Calculated properties

Formula  Space group  System  Theory  Remark  Result
m-HfO₂  -  titanium-lithium pair (Ti_{Hf}–Liᵢ), charge 0, spin 1/2, about C1 symmetry, nucleus: O with 1 Ti at 2.02 Å and 2 Hf at 2.03 Å, 2.02 Å from the atom with the most spin  HSE  -  ¹⁷O Fermi contact term 2.37 MHz; ¹⁷O dipolar hyperfine coupling T (A∥ = a_iso + 2T) -2.33 MHz; ¹⁷O quadrupolar coupling constant CQ 0.96 MHz; EFG asymmetry parameter η 0.66; N↑ − N↓ in the atom's Voronoi cell 0.014 electrons; p-projected spin magnetization within the atom's PAW sphere 0.001 electrons
HfZrO₄  Pc  aluminum-lanthanum pair (Al_{Hf}–La_{Hf}), polar orthorhombic phase, Hf and Zr in alternate (001) planes, charge -1, spin 1/2, about C1 symmetry, nucleus: O with 1 Al at 2.00 Å, 1 Hf at 2.08 Å, 1 O at 2.20 Å and 1 Zr at 2.22 Å, 2.2 Å from the atom with the most spin  HSE  this charge is never the stable one  ¹⁷O Fermi contact term -69.6 MHz; ¹⁷O dipolar hyperfine coupling T (A∥ = a_iso + 2T) -57.7 MHz; ¹⁷O quadrupolar coupling constant CQ -4.71 MHz; EFG asymmetry parameter η 0.21; N↑ − N↓ in the atom's Voronoi cell 0.352 electrons; site-projected net spin of s character (PAW sphere) 0.011 electrons
monoclinic ZrO2  P21/c  S on O's site, charge +3, spin 1/2, on the O site with 3 Zr at a mean 2.09 Å, about C1 symmetry, nucleus: O with 4 Zr at 2.07 to 2.30 Å, 2.61 Å from the atom with the most spin  DD-PBE0 on HSE06 geometries  this charge is never the stable one  ¹⁷O Fermi contact term -4.75 MHz; ¹⁷O dipolar hyperfine coupling T (A∥ = a_iso + 2T) -2.65 MHz; ¹⁷O quadrupolar coupling constant CQ -1.31 MHz; N↑ − N↓ in the atom's Voronoi cell 0.016 electrons
sapphire (Al₂O₃)  -  fluorine-nitrogen pair (F_{O}–N_{O}), charge -1, spin 1/2, about C1 symmetry, nucleus: O with 4 Al at 1.82 to 2.11 Å, 2.11 Å from the atom with the most spin  DD-PBE0 on HSE06 geometries  this charge is never the stable one  ¹⁷O Fermi contact term -88.8 MHz; ¹⁷O dipolar hyperfine coupling T (A∥ = a_iso + 2T) -5.63 MHz; ¹⁷O quadrupolar coupling constant CQ 2.26 MHz; N↑ − N↓ in the atom's Voronoi cell 0.050 electrons